Task: estimate the scalar-relativistic Hartree-Fock result for a free pair of neutral tantalum and lead atoms (lowest electronic state found, relative to the separate atoms) (remark: not checked against measurements; lacks spin-orbit coupling, which matters here).
Answer: interaction energy at a separation of 1.2 Å 148.5 eV, interaction energy at a separation of 1.3 Å 99.56 eV, interaction energy at a separation of 1.4 Å 67.35 eV, interaction energy at a separation of 1.5 Å 45.84 eV, interaction energy at a separation of 1.6 Å 31.35 eV and interaction energy at a separation of 1.8 Å 14.77 eV

Task: estimate the scalar-relativistic CCSD(T) result for a free pair of neutral lutetium and mercury atoms (lowest electronic state found, relative to the separate atoms) (remark: not checked against measurements).
Answer: interaction energy at a separation of 0.9 Å 502.1 eV, interaction energy at a separation of 1 Å 307.7 eV, interaction energy at a separation of 1.1 Å 194.0 eV, interaction energy at a separation of 1.2 Å 125.2 eV, interaction energy at a separation of 1.3 Å 82.26 eV and interaction energy at a separation of 1.4 Å 54.86 eV

Q: What does scalar-relativistic PBE0 give for a free pair of neutral osmium and iridium atoms (lowest electronic state found, relative to the separate atoms) (remark: not checked against measurements; lacks spin-orbit coupling, which matters here)?
A: The interaction energy at a separation of 1.8 Å is 0.218 eV and the interaction energy at a separation of 2 Å is -2.911 eV.

Q: What does scalar-relativistic ωB97M-V give for a free pair of neutral lutetium and tantalum atoms (lowest electronic state found, relative to the separate atoms) (remark: not checked against measurements; lacks spin-orbit coupling, which matters here)?
A: The interaction energy at a separation of 1.8 Å is 5.004 eV, the interaction energy at a separation of 2 Å is 1.383 eV and the interaction energy at a separation of 2.2 Å is -0.140 eV.

Task: estimate the scalar-relativistic LDA result for an isolated pair of neutral Tc and Re atoms (lowest electronic state found, relative to the separate atoms) (remark: not checked against measurements; lacks spin-orbit coupling, which matters here).
Answer: interaction energy at a separation of 1.1 Å 128.4 eV, interaction energy at a separation of 1.2 Å 74.31 eV, interaction energy at a separation of 1.3 Å 40.94 eV, interaction energy at a separation of 1.4 Å 20.55 eV, interaction energy at a separation of 1.5 Å 8.269 eV and interaction energy at a separation of 1.6 Å 1.058 eV

Q: What does scalar-relativistic PBE0 give for an isolated pair of neutral Lu and Re atoms (lowest electronic state found, relative to the separate atoms) (remark: not checked against measurements; lacks spin-orbit coupling, which matters here)?
A: The interaction energy at a separation of 1.1 Å is 153.3 eV, the interaction energy at a separation of 1.2 Å is 92.47 eV, the interaction energy at a separation of 1.3 Å is 55.62 eV, the interaction energy at a separation of 1.4 Å is 33.03 eV, the interaction energy at a separation of 1.5 Å is 19.25 eV and the interaction energy at a separation of 1.6 Å is 11.05 eV.